First-principles data

RPBE predicts that interstitial O at an asymmetric Σ75 (3 -4 0)/(2 -11 10) GB in fcc Cu, 52.2° (number 69 of 96 candidate sites, most stable first, ranked by a machine-learned force field, solute areal density 1.04 nm⁻²) (remark: not checked against measurements; it moved off that site as it relaxed) has an E$_{seg}$ relative to the most stable site in bulk Cu (negative if bound) of -0.46 eV.